| Formula | Symmetry | Case | Method | Result |
|---|---|---|---|---|
| tetragonal HfNbO4 | P-4m2 | - | DFT (r2SCAN) | average DOS within approximately ±0.2 eV of the Fermi level 0.664 states/eV per atom |
| cubic NaMg4Sc | F-43m | +2.4% uniaxial strain along [111] | DFT (PBEsol) | unit-cell edge length a 8.447 Å; D_calc 1.821 g/cm³; mean NN distance 3.126 Å; minimum distance from Sc to its nearest neighbors 3.471 Å; distance from Sc to its farthest first-shell neighbor 3.720 Å; average transverse strain -0.335 % |